free-standing rutile (P42/mnm) TiO2(110) slab with 6 cation layers, Ga-doped on Ti sites in a 2×1 cell, 2 Ga and 1 O vacancy per 38 Å² cell, bare, dopants in the outermost cation layer | r2SCAN+rVV10 (remark: this method missed its lab check) | segregation energy from the film's middle (negative if favorable): -0.285 eV per Ga